Calculated properties

- Pm-3m Ca3PN(110) on Pm-3m SrTiO3(100), fit 2: r2SCAN+rVV10 with HSE06 band edges valence band offset (Ca3PN relative to SrTiO3) 2.81 eV, conduction band offset (Ca3PN relative to SrTiO3) 1.10 eV
- palladium diselenide/WSSe heterobilayer: r2SCAN+rVV10 with HSE06 band edges (remark: this method failed a lab check: barrier for holes) valence band offset (WSSe relative to PdSe2) 0.706 eV
- titanium nitride (100) [Fm-3m]/vanadium tetrasulfide (010) [C2/c]: r2SCAN+rVV10 d_min (film–substrate) 2.53 angstrom, interface dipole potential -0.912 eV
- silver(100) [Fm-3m]/germanium dioxide (100) [P4_2/mnm]: r2SCAN+rVV10 (remark: this method failed a lab check: work of separation) work of separation W_sep 0.748 J m⁻²
- barium titanate (100) [P4mm] on a lead telluride (100) [Fm-3m] substrate: r2SCAN+rVV10 with HSE06 band edges valence band offset (BaTiO3 relative to PbTe) -2.67 eV, conduction band offset (BaTiO3 relative to PbTe) 0.228 eV
- SrS3 in Pmma: HSE06 calculated band gap 1.24 eV
- Ti9Se2(010) [Pbam]/TaNi2(001) [I4/mmm]: r2SCAN+rVV10 work of separation W_sep 3.37 J m⁻², d_min (film–substrate) 2.25 angstrom, contact potential -1.18 eV
- tungsten diselenide (0001) [P6_3/mmc] on a lithium niobite (0001) [P6_3/mmc] substrate: r2SCAN+rVV10 with HSE06 band edges valence band offset (WSe2 relative to LiNbO2) -1.03 eV, conduction band offset (WSe2 relative to LiNbO2) -1.98 eV